hexagonal Ti3AlC2(0001) contact to cubic InSb(111)A | r²SCAN+rVV10 with HSE06 band edges (remark: this method failed a lab check: a barrier's change between two metals on one substrate) | n-type SBH: 0.311 eV | p-type SBH: -0.222 eV
orthorhombic Ag3Sn(100) contact to cubic BaF2(111) | r²SCAN+rVV10 with HSE06 band edges (remark: this method failed a lab check: a barrier's change between two metals on one substrate) | n-type SBH: 3.47 eV | p-type SBH: 5.37 eV
Al/Si(110) stack | r²SCAN with HSE06 band edges | n-type SBH: 0.592 eV | p-type SBH: 0.527 eV; vs expt.: Al on Si: Schottky barrier for electrons = 0.72 eV (300 K, n-type), Schottky barrier for holes = 0.6 eV (p-type)
NiAl(110)/monolayer InSe | r²SCAN+rVV10 with HSE06 band edges (remark: this method failed a lab check: a barrier's change between two contacts, against spectra) | n-type SBH: 0.491 eV | p-type SBH: 1.92 eV
Ti5Si3/InGaP2(001) stack | r²SCAN with HSE06 band edges (remark: this method failed a lab check: a barrier's change between two contacts on one III–V crystal; this method failed a lab check: a barrier's change between two nitrides or other such compounds on Si or Ge) | n-type SBH: 0.840 eV | p-type SBH: 0.894 eV
orthorhombic TiGe2(111) contact to rhombohedral CaUO4(01-12) | r²SCAN+rVV10 with HSE06 band edges (remark: this method failed a lab check: a barrier's change between two metals on one substrate) | n-type SBH: 0.555 eV | p-type SBH: 3.03 eV
Pt(111)/monolayer PtSe2 | r²SCAN+rVV10 with HSE06 band edges (remark: this method failed a lab check: a barrier's change between two contacts, against spectra) | n-type SBH: 1.18 eV | p-type SBH: 0.563 eV
Fm-3m Cu(100) on C2/c LuNbO4(010) | r²SCAN+rVV10 with HSE06 band edges (remark: this method failed a lab check: a barrier's change between two metals on one substrate) | n-type SBH: 0.581 eV | p-type SBH: 4.62 eV